According to harmonic transition-state theory on optB88-vdW//rev-vdW-DF2, the reaction RhCp(CO)2* + O* → Rh(CO)2* + cyclo[CH(O)CHCHCHCH]* on Rh(100) (remark: the same calculation in rev-vdW-DF2 missed its lab check on barriers; the path's real top is probably higher; only an estimate, as no saddle converged) has a log10 of the reverse rate coefficient in s⁻¹ per surface site at 300 °C, for unit coverages of the reacting species of 2.8.

At the harmonic transition-state theory on RPBE//rev-vdW-DF2 level, Si3H8* → SiH3SiHSiH3* + H* on Co/Si-terminated CoSi(100) with 3.2 Me-amd per nm² (1.56 nm² cell, Me-amd: N,N'-dimethylacetamidinate) (remark: the layer rearranges into a lower form than its reference; the layer has a lower arrangement that the search missed; the barrier may be far too high, as the path may not begin at the reactant's lowest pose) shows a log10 of the reverse rate coefficient in s⁻¹ per surface site at 300 °C, for unit coverages of the reacting species of -0.2.

According to harmonic transition-state theory on optB88-vdW//rev-vdW-DF2, the elementary step Ir(CH2CHCH2)(CO)3* + * → Ir(CH2CHCH)(CO)3* + H* on Ir(111) (remark: the same calculation in rev-vdW-DF2 missed its lab check on barriers; the barrier may be far too high, as the path may not begin at the reactant's lowest pose; it probably has a faster way to split) has a log10 of the reverse rate coefficient in s⁻¹ per surface site at 300 °C, for unit coverages of the reacting species of 6.4 and a log10 of the probability of reaction per surface impingement from the gas at 300 °C of 0.0.

According to harmonic transition-state theory on RPBE//rev-vdW-DF2, CH3CH2OH* dissociating to CH3CH2O* + H* on Ru(0001) at 1.9 chd/nm² (1.59 nm² cell, chd: 1,3-cyclohexadiene) has a log10 of the reverse rate coefficient in s⁻¹ per surface site at 300 °C, for unit coverages of the reacting species of 2.9.

At the harmonic transition-state theory on r2SCAN+rVV10//rev-vdW-DF2 level, the reaction WO2* → WO* + O* on Si-terminated tetragonal WSi2(112) precovered with 12.1 O per nm² (1.24 nm² cell) (remark: the same calculation in rev-vdW-DF2 missed its lab check on clean surfaces' barriers; the surface itself rearranges; the layer rearranges into a higher form than its reference, and a lower one may exist; may include a further rebuilding of the surface; no saddle, and the path may rise further) shows a log10 of the reverse rate coefficient in s⁻¹ per surface site at 300 °C, for unit coverages of the reacting species of 7.6.

According to harmonic transition-state theory on r2SCAN+rVV10//rev-vdW-DF2, Al(CH3)2* + PtF6* → Al(CH3)2F* + PtF5* on Pt(111) (remark: the same calculation in rev-vdW-DF2 missed its lab check on barriers; a bond is so stretched that an adsorbate may be little more than its pieces; only an estimate, as no saddle converged; a reactant or product has no intact minimum) has a log10 of the reverse rate coefficient in s⁻¹ per surface site at 300 °C, for unit coverages of the reacting species of -3.3.

According to harmonic transition-state theory on RPBE//rev-vdW-DF2, the cleavage of CH3C(CH)NH2* into CH2C(CH)NH2* and H* on the Al/Cu-terminated (101) surface of θ-phase CuAl2 (remark: the surface itself rearranges) has a log10 of the reverse rate coefficient in s⁻¹ per surface site at 300 °C, for unit coverages of the reacting species of 4.9.